| Formula | Space group | Theory | Bulk modulus [GPa] | lab value |
|---|---|---|---|---|
| Tl2GeTe5 | P4/mbm | r2SCAN+rVV10 | 26 | - |
| fluorite-type BaCl2 | - | r2SCAN+rVV10 | 34 | BaCl2 (Pnma): bulk modulus = 47.2 GPa |
| RhSi2 | Fm-3m | r²SCAN | 172 | - |
| Sr4Ag3Mn2O4S4 | Ibam, no. 72 | r²SCAN | 84 | - |
| Mg3Ni2Hg2 intermetallic | Cmmm, no. 65 | r2SCAN+rVV10 | 65 | - |
| ZnScGaO4 | R3m | r²SCAN | 185 | - |
| barium chromium fluoride BaCrF7 | P2_1/c, no. 14 | r²SCAN | 35 | - |
| scandium titanium boride ScTiB4 | P6/mmm, no. 191 | r2SCAN+rVV10 | 228 | - |
| ZrTi3N | Cmcm | r²SCAN | 118 | - |
| AgRuO4 | I41/a | r²SCAN | 57 | - |
| Cu2MgSiTe3S | Cm, no. 8 | r²SCAN | 58 | - |
| AgTe2 | Pa-3 | r2SCAN+rVV10 | 50 | - |
| lutetium copper oxide LuCuO2 | R-3m, no. 166 | r2SCAN+U | 134 | - |
| zinc gallium oxide Zn4Ga2O7 | P6_3/mmc, no. 194 | r²SCAN | 173 | - |
| hexagonal close-packed Y | - | r²SCAN | 41 | bulk modulus = 41.2 GPa (hexagonal) |
| calcium thorium niobium oxide CaThNb2O8 | C2, no. 5 | r²SCAN | 126 | - |